According to HSE06@PBE, a free-standing 2D crystal of InGaSe₂ (Cm, no. 8) (1 ML) has a theoretical direct gap Eg,dir of 2.783 eV.